First-principles data

With ωB97M-V/SMD//B3LYP-D4 with no outer waters, we obtain for [Fe(NH2OH)3(H2O)3]³⁺ dissolved in water (octahedral, sextet, ligand bound by 3 O on N, protonated at amine N ×3; ligand, in any protonation state: hydroxylamine) a lowest Wiberg bond order from Fe to the ligand's O on N of 0.39, a highest Wiberg bond order from Fe to the ligand's O on N of 0.40 and a WBI(Fe–OH₂) of 0.19.